Simulation summary

Within HSE06-D3(BJ) on r2SCAN+rVV10 geometries, one N atom on free-standing graphene with a trivacancy (remark: barely checked against measurements) is found to have a binding energy (at its deepest site, against the free atom, positive if bound) of 8.58 eV, an energy relative to ½ N2 (at its deepest site) of -3.71 eV and an energy relative to an adatom on the pristine sheet (at its deepest site) of -8.17 eV.
A Zn atom (bonded to 4 O; 3.17 Å from the defect) at interstitial H (charge +1; as a hydroxyl; nearest metals In at 2.6 Å, In at 2.6 Å, In at 2.7 Å, Zn at 2.8 Å and Zn at 2.9 Å) in indium zinc oxide (amorphous, 2 In per 1 Zn) was studied in r²SCAN (remark: such values missed their lab check; a learned potential made the glass), where its quadrupole coupling C_Q of ⁶⁷Zn equals 8.0 MHz and its field-gradient asymmetry η equals 0.83.
the transition state in the aqueous cleavage of the Ge-Si bond of Ge(OH)3-SiH3 (a cluster model of SiGe) by water (helped by H3PO4) (3 further explicit waters, etchant at 1 mol/L, direct path with no adduct; at this point: Ge-O forms, Ge-Si breaks and 3 H transfers) was studied in B3LYP-D4/C-PCM, where its Ge-Si distance (bond to the leaving group) equals 3.543 Å, its magnitude of the imaginary frequency equals 97 cm-1, its Ge-O distance (forming bond) equals 1.782 Å and its angle between the forming bond and the bond to the leaving group equals 167 degrees.
interstitial O near the interface of SiO2 on the polar faces of 4H-SiC (model 3) (1.0 Å into the amorphous SiO2 from interface 1, the Si face, (0001), of 4H-SiC against SiO2, bonded to 2 Si at charge 0, bonded to 2 Si at charge -2) was studied in HSE (remark: one site in one model; one charge is only metastable; the defect moves or rebonds away from this site; this method missed its lab check), where its transition level above valence band of 4H-SiC (0/-2) equals 3.66 eV, its transition level below conduction band of 4H-SiC (0/-2) equals -0.52 eV, its transition level above valence band of amorphous SiO2 (0/-2) equals 6.21 eV and its transition level below conduction band of amorphous SiO2 (0/-2) equals 1.26 eV.
Within GGA-PBEsol, the band of the Si-O stretch of OH bonded to Si (the lower in wavenumber of 2 such; one mode per cell) at the reacting site before the step O-H* + O-Hf(NEtMe)3* → (O)2Hf(NEtMe)2* + HNEtMe (earlier: Hf(NEtMe)4 binds at O-H and loses NEtMe as HNEtMe) on amorphous SiO2 slab bearing 4.1 OH per square nanometer of surface (cell area 1.5 nm²) (remark: not checked against measurements; one small patch, and a learned potential made the glass; less sure, as it couples to atoms that were held; rough, from few k-points) is found to have an infrared intensity (per cell, summed over both in-plane directions) of 400 km/mol.
Within r2SCAN with HSE06 band edges, Ni(Ga) in Ga7AlAs8 in No. 216 (ordered alloy, Wyckoff position 4a, neighbors: 4 As, mean distance 2.46 Å, optimal growth conditions for incorporation on this site, element-referenced chemical potentials Ni: -0.36 eV, Ga: -0.67 eV) (remark: not checked against measurements) is found to have a formation energy with Fermi level at valence band top (charge 0) of 1.43 eV, a formation energy with Fermi level at valence band top (charge -1) of 1.94 eV, a formation energy with Fermi level at valence band top (charge -2) of 3.23 eV and a formation energy with Fermi level in mid gap of 1.20 eV.
Within r²SCAN, an O atom (bonded to 2 Ga and 1 Zn at 1.85 to 2.05 Å) in amorphous Ga-Zn oxide (Ga:Zn = 5:1) (defect-free, quenched sample 6) (remark: such values missed their lab check; a learned potential made the glass) is found to have a quadrupole coupling C_Q of ¹⁷O of 5.10 MHz and a field-gradient asymmetry η of 0.89.
An O atom (bonded to 3 In and 1 Ga; 2.80 Å from the defect) at an O vacancy holding two H (charge +2; as one H on metal and a hydroxyl; the missing O was bonded to 2 In and 1 Ga; nearest metals Ga at 1.9 Å, In at 2.2 Å, In at 2.2 Å, In at 3.4 Å and In at 3.7 Å) in indium gallium oxide (amorphous, 2 In per 1 Ga) was studied in r²SCAN (remark: not checked against measurements; a learned potential made the glass; without the cell's charged background, about 0.2 eV higher per unit of positive charge; with the core hole its sign may differ), where its initial-state O 1s binding-energy shift (relative to its element's mean in the defect-free film) equals 0.65 eV and its initial-state O 1s binding-energy shift (relative to the same atom without the defect) equals 0.15 eV.
C(Si)-Cr(i) in c-elemental silicon (total spin moment of 5 μB in the +1 charge state and 4 μB in the 0 charge state, with a metastable structure in the +1 charge state) was studied in HSE (remark: the pair isn't bound at some charges; such values missed their lab check), where its relaxation energy (charge +1, from the geometry of charge 0) equals 0.48 eV, its Huang Rhys factor (charge +1, from the geometry of charge 0) equals 19, its effective phonon energy (charge +1, along the +1/0 configuration coordinate) equals 25 meV and its effective phonon energy (charge 0, along the +1/0 configuration coordinate) equals 19 meV.
Sb(La) in A-type lanthanum sesquioxide (charge -1, spin 1/2, about Cs symmetry, nucleus: O with 1 Sb at 2.16 Å and 3 La at 2.34 to 2.48 Å, 2.16 Å from the atom with the most spin, mean of 2 alike) was studied in r2SCAN on HSE06 geometries (remark: this charge is never the stable one), where its quadrupole coupling eQVzz/h of ¹⁷O equals -2.56 MHz and its net spin on the atom (in its Voronoi cell) equals 0.091 electrons.
Within binary-encounter-Bethe (BEB) theory on G0W0 levels//ωB97X-D3(BJ), gaseous nOctSH (name: 1-octanethiol) (remark: not checked against measurements) is found to have a total electron-impact ionization cross section at 70 eV of 27.6 Å², a total electron-impact ionization cross section at 100 eV of 26.5 Å², a total electron-impact ionization cross section at 200 eV of 20.6 Å², a total electron-impact ionization cross section at 500 eV of 11.9 Å² and a total electron-impact ionization cross section at 1000 eV of 7.16 Å².
Within LAK with a full core hole on r2SCAN geometries, an O atom (neighbours Ga at 1.91 Å (which has 5 O), Zn at 1.92 Å (4 O), In at 2.44 Å (6 O)) in amorphous In-Ga-Zn-O (In:Ga:Zn = 1:4:1) (melt-quench model no. 3, without defects, 1 eV smearing, energy calibration from the experimental ZnO peak position) (remark: not checked against measurements; a learned potential made the glass) is found to have a peak cross-section of the O K-edge absorption (1st of 4 peaks) of 1.19 Mb, a peak cross-section of the O K-edge absorption (2nd of 4 peaks) of 0.62 Mb, a peak cross-section of the O K-edge absorption (3rd of 4 peaks) of 0.59 Mb and a peak cross-section of the O K-edge absorption (4th of 4 peaks) of 0.47 Mb.
Within HSE, Cr(Hf) in hafnium zirconate in No. 7 (polar orthorhombic phase, Hf and Zr in alternate (001) planes, charge 0, spin 1, about C1 symmetry, nucleus: O with 1 Cr at 2.12 Å, 2 Zr at 2.14 to 2.34 Å and 1 Hf at 2.25 Å, 2.12 Å from the atom with the most spin) is found to have a principal ¹⁷O hyperfine value (smallest in size) of 0.45 MHz, a principal ¹⁷O hyperfine value (middle in size) of 1.01 MHz, a principal ¹⁷O hyperfine value (largest in size) of 5.21 MHz and a core-polarization part of the isotropic ¹⁷O hyperfine coupling of -0.42 MHz.
the elementary step CHCHCH* + * → CHCHC* + H* on Mo5Si3(110) with Si termination was studied in r2SCAN+rVV10//rev-vdW-DF2 (remark: the same calculation in rev-vdW-DF2 missed its lab check; the barrier may be too low, as DFT didn't follow the whole path; the barrier may be far too high, as the path may not begin at the reactant's lowest pose), where its activation barrier from the adsorbed reactant equals 1.13 eV.
Within r2SCAN+rVV10//rev-vdW-DF2, the reaction Al(acac)(CH3)* → Al(acac)* + CH3* on Al/Cu-terminated η2-CuAl(001) (axes b < c < a) (acac: acetylacetonate) (remark: this method puts whole depositions too far uphill) is found to have a reaction energy (each species adsorbed separately) of 0.82 eV.
Within GGA-PBEsol, the band of the O-H stretch of hydrogen-bonded OH bonded to two Hf (the higher in wavenumber of 2 such; one mode per cell) at the reacting site after the step O-H* + Si2Cl6 → O-Si(SiCl3)Cl2* + HCl (SiCl3 = trichlorosilyl) on hydroxylated (-111) surface of monoclinic HfO2 with 2.3 terminal OH/nm² and 2.3 bridging OH/nm² (cell area 1.3 nm²) (remark: not checked against measurements; the product may have lower forms) is found to have an infrared intensity (per cell, field normal to the surface) of 61 km/mol.
the reactant complex of the gas-phase oxidative addition Ru(CH3)Cp(CO) + CH3OH → RuH(CH3O)(CH3)Cp(CO) (singlet state) was studied in PBE0-D3(BJ)//ωB97X-D3(BJ) (remark: not checked against measurements), where its enthalpy at 298 K relative to the separated reactants equals -72.4 kJ/mol.
Within r2SCAN+rVV10, a surface N atom (bonded to 3 Ga, and to Si of the adsorbate; 0.2 Å above the adsorbate-free surface's top heavy atom) beside intact adsorbed Si2Cl6 on bare GaN(10-10) (coverage 1.01 per nm²) (remark: partly dissociated, with a bond stretched by over 18%; at best metastable, as a reacted form is lower) is found to have a shortest bond length N-Ga of 1.97 Å, a longest bond length N-Ga of 2.07 Å and a bond length N-Si (to the adsorbate) of 1.76 Å.
Within GGA-PBEsol, La,H-codoped polar orthorhombic ZrO2 (Pca2₁) with La on 6.25% of cation sites and H on 3.12% of anion sites (zero external stress, single Zr30La2O62H2 SQS cell, concerted ferroelectric switching by O migration across the cation layers via Pbcm) (remark: not checked against measurements) is found to have a switching barrier of 128.4 meV per formula unit, an energy of the reversed state relative to the start, with the dopants left in place of -0.1 meV per formula unit and a spontaneous polarization (half the charge switched along c) of 65.4 μC/cm².
Within RPBE on rescaled r2SCAN geometries, an excess carbon atom in a-W64B20N16 (in one cell, at the highest saddle of the easiest endless path, with nearby atoms B 1.57, B 1.66, W 2.07, W 2.09, W 2.18 Å away, without zero-point energy) (remark: not checked against measurements; a cell of the glass isn't fully settled; the settled glass's own saddles weren't calculated, which makes the barrier unsure; an unconverged hop may be higher; for H in metallic glasses such barriers are mostly above the measured ones; a learned potential made the glass) is found to have an activation energy of permeation (per atom, from diamond) of 2.03 eV and an activation energy of diffusion of 2.26 eV.
Mg diffusion in bulk hcp Ru was studied in GGA-PBEsol (remark: the same calculation in r2SCAN missed its lab check), where its migration barrier of the pair of substitutional Mg and a vacancy on Ru sites equals 2.43 eV.
Bi(C) in silicon carbodiimide nitride in No. 41 was studied in r²SCAN, where its Bader charge of the Bi atom (defect charge -1) equals 1.36 e, its Bader charge of the Bi atom (defect charge -2) equals 0.94 e and its Bader charge of the Bi atom (defect charge -3) equals 1.14 e.
Within RPBE on rescaled rev-vdW-DF2 geometries, Rh(110) with one Rh atom 5.2 Å below the surface replaced by Zr (remark: the same calculation in rev-vdW-DF2 missed its lab check on pure metals) is found to have a substitution energy (Zr taken from solid Zr, Rh returned to solid Rh) of -2.17 eV.
Within rev-vdW-DF2, subsurface interstitial F under the Si-terminated tetragonal WSi2(112) surface (the most weakly bound atom of an adsorbed layer of 9.7 F atoms/nm² (8 per cell), with the others left on the surface, most stable site up to 2.15 Å deep) (remark: this method missed its lab check on pure metals; a host atom moved far off its site; metastable, as a structure with a displaced host atom lies lower; reference state: metastable, as a structure with another adatom moved lies lower) is found to have an energy relative to F on the surface of 2.83 eV.
Ge(Zr)-Ti(Zr) in monoclinic zirconium(IV) oxide (charge -2, atom: O with 1 Ti at 1.85 Å, 1 Ge at 2.02 Å and 1 Zr at 2.18 Å, 1.9 Å from the defect) was studied in r²SCAN, where its Bader charge of O (ground state) equals -1.20 e and its change in the Bader charge of O (from the perfect crystal) equals 0.10 e.
Within r2SCAN+rVV10, the band of the C-C stretch of CH2 bonded to two C (mixed with the bend of CH bonded to two C and Ru; C-C stretch of CH bonded to two C and Ru; one mode per cell) at the reacting site after the step Ru(chd)(CO)3 → Ru(chd)(CO)2* + CO (chd = 1,3-cyclohexadiene) on β-Si3N4(0001) with NH2 and NH coverages of 6.0 and 6.0 nm⁻² (cell area 1.5 nm²) (remark: not checked against measurements; the product may have lower forms) is found to have an infrared intensity (per cell, field normal to the surface) of 0.3 km/mol.
Within PBE0-D3(BJ)//ωB97X-D3(BJ), an intermediate of the gas-phase ligand exchange CoCp2 + Al(CH3)3 → Co(CH3)Cp + Al(CH3)2Cp (doublet, with both the old and the new bonds) (remark: not checked against measurements) is found to have an enthalpy at 298 K relative to the separated reactants of 12.5 kJ/mol.
the reaction ZrCp2Cl2* + AlH2* → ZrCp2Cl* + AlH2Cl* on Al-terminated D023-ZrAl3(110) was studied in harmonic transition-state theory on r2SCAN+rVV10//rev-vdW-DF2 (remark: the same calculation in rev-vdW-DF2 missed its lab check on barriers; the path may rise further; only an estimate, as no saddle converged), where its log10 of the forward rate constant in s⁻¹ (200 °C, per site at unit coverages) equals 9.3, its log10 of the forward rate constant in s⁻¹ (300 °C, per site at unit coverages) equals 9.8, its log10 of the forward rate constant in s⁻¹ (400 °C, per site at unit coverages) equals 10.2 and its log10 of the backward rate constant in s⁻¹ (300 °C, per site at unit coverages) equals 4.3.
Si(Y)-Zr(Y) in cubic yttrium sesquioxide (q = 0, point group C1) was studied in HSE06 at r2SCAN's lattice, where its mean distance from Si to 3 O neighbours (for the defect's Si) equals 1.700 Å.
Within r2SCAN ΔSCF, Al(B)-O(N) in h-boron nitride (at the measured lattice, charge -1, atom: O with 2 B at 1.43 Å and 1 Al at 1.91 Å, part of the defect) (remark: such values missed their lab check) is found to have a core-level O 1s binding-energy shift (relative to O on N's site at charge +1) of -3.63 eV, an initial-state part of the O 1s shift (relative to O on N's site at charge +1) of -3.55 eV and a final-state (screening) part of the O 1s shift (relative to O on N's site at charge +1) of -0.08 eV.
Within r²SCAN, w-ZnO with 4.17% S on the anion sublattice (Zn48O46S2 cell at zero stress, most favorable ferroelectric switching path found without constraints in 48 formula units) (remark: not checked against measurements) is found to have a switching barrier of 58.1 meV per formula unit.
Within binary-encounter-Bethe (BEB) theory on G0W0 levels//ωB97X-D3(BJ), gaseous Si(SiCl3)Cl2 (name: dichloro(trichlorosilyl)silicon) (remark: not checked against measurements) is found to have a total electron-impact ionization cross section at 70 eV of 22.5 Å², a total electron-impact ionization cross section at 100 eV of 21.4 Å², a total electron-impact ionization cross section at 200 eV of 16.2 Å², a total electron-impact ionization cross section at 500 eV of 9.19 Å² and a total electron-impact ionization cross section at 1000 eV of 5.48 Å².